When KIO$_3$ (#31) is calculated with hybrid DFT (HSE06), the calculated band gap E$_g$ is 3.79 eV. In experiments on KIO3 (P1), the optical gap is 4.02 eV (single crystal, 298 K, optical absorption edge).
When Ga$_2$AlPAs$_2$ (#119) (at 1 GPa) is calculated with B3PW91, the calculated band gap E$_g$ is 2.52 eV.
When Zn3S2Se (P3m1) (+1.5% biaxial strain in the (0001) plane) is calculated with PBE0@PBE, the calculated band gap E$_g$ is 3.39 eV.
We ran DFT (r2SCAN) on TiRhCuAl (F-43m) and found that its calculated band gap E$_g$ is 0.00 eV.
When Ag2ZnPbTe4 (I-42m) (at 3 GPa) is calculated with WC, the calculated band gap E$_g$ is 0.00 eV.
When Ag$_2$CdGeSe$_2$S$_2$ (#1) is calculated with M06, the calculated band gap E$_g$ is 2.10 eV.
We ran hybrid DFT (HSE06) on full-Heusler HfNi2Sn (Fm-3m) and found that its calculated band gap E$_g$ is 0.00 eV. Experiment gives it a band gap of 0 eV (Heusler, a metal, no gap).
When CsAuSe$_3$ (#15) (+2.4% shear strain between [001] and [010]) is calculated with DD-r2SCANH, the calculated band gap E$_g$ is 1.69 eV.
We ran r2SCAN+D3(BJ) on Se$_2$S (#5) and found that its calculated band gap E$_g$ is 1.51 eV.
When Cu3Ag (P-6m2) is calculated with hybrid DFT (HSE06), the calculated band gap E$_g$ is 0.00 eV.
We ran revPBE0 on Al$_2$PSb (#156) (-3% uniaxial strain along [11-20]) and found that its calculated band gap E$_g$ is 1.51 eV.
We ran r2SCAN+SOC on In$_3$BAsSb$_3$ (#160) and found that its calculated band gap E$_g$ is 0.00 eV.